First-principles data

According to r2SCAN+rVV10, a surface Zr atom (bonded to 6 O, and to O of the adsorbate; 1.8 Å below the adsorbate-free surface's top heavy atom) beside reacted MeSO3H (split into CH3O3S (on Zr) and H (on O)) on surface-hydroxylated m-ZrO2(-111) (4.5 OH_br/nm²) (adsorbed at an areal density of 0.75/nm²) (remark: other products may be lower) has a d_min(Zr–O) of 2.05 Å, a largest bonded Zr–O distance of 2.20 Å and a Zr–O bond length to the adsorbate of 2.31 Å.